With r²SCAN, we obtain for an intact Si–O bond close to the SiO2/polar-face 4H-SiC interface in model 4 (1.4 Å into the amorphous SiO2 from interface 1, the Si face, (0001), of 4H-SiC against SiO2, total charge 0, reaction: Si-O + H2 → Si-H + H-O) (remark: one path at one site in one model; not checked against measurements) a ΔE‡ (forward) of 2.32 eV, a reverse energy barrier of 0.90 eV and an energy difference between final and initial states, E_f − Ei of 1.42 eV.

With RPBE, we obtain for a Si dangling bond (three O back bonds) near the SiO2/Si(001) interface (model 4) (3.3 Å into the amorphous SiO2 from interface 1, total charge 0, reaction: Si• + HF → Si-F + H) (remark: one path at one site in one model; the released atom ends up bonded, not free; the reactants have a lower arrangement; not checked against measurements) a ΔE‡ (forward) of 0.49 eV.